Within r²SCAN+D3(BJ), a sheet of USbAsO6 (space group Cm) (2 layers) (remark: doubtful) is found to have an ionization energy of 5.7 eV. Within r2SCAN, a nanosheet of Ag2CdP2S6 is found to have an ionization energy of 6.3 eV.